SrPtZn₄ (P-6m2) by DFT-r2SCAN → mass that the first step gives off as Zn 36.0 %